Simulation summary

| Crystal | System | Functional | Remark | Result |
|---|---|---|---|---|
| F₂ on amorphous Al₂O₃ with 7.2 OH/nm² | coverage 0.90 per nm², reacted: split into 2 × F (on Al), 1 F-F bond opened | HSE06-D3//r2SCAN+rVV10 | not checked against measurements; one small patch, and a learned potential made the glass; the surface is metastable, as it has a lower form; other products may be lower | reactive adsorption energy from the gas (negative if exothermic) -3.89 eV |
| one Ca atom on free-standing graphene with a divacancy whose 4 rim atoms are replaced by O | at the transition state for passing through | r2SCAN+rVV10 | the spin state depends on the k-mesh | local magnetic moment on the Ca atom from Hirshfeld partitioning 0.03 μ_B; net spin moment 0.02 μ_B |
| slab model of the cubic ZrO₂ (111) surface (Fm-3m, free-standing, 5 cation layers) | at -3% biaxial strain, bare, held to its symmetry | r2SCAN+rVV10 | not checked against measurements; keeps its phase only while its symmetry is held; the k-mesh can miss a band edge | electron affinity from the bulk CBM, averaged over both surfaces 3.50 eV |
| Cl on O's site in amorphous In-Ga-Zn oxide (In:Ga:Zn = 5:1:3) | at an O site originally bonded to In at 2.07 Å, Zn at 2.15 Å, In at 2.23 Å, In at 2.34 Å, Fermi level at the conduction band minimum, against ½Cl2 and ½O2 | HSE06 (relaxed in HSE06) | a learned potential made the glass; not checked against measurements; one site in one model; may include the glass's own relaxation | E_form, charge state +1 0.37 eV |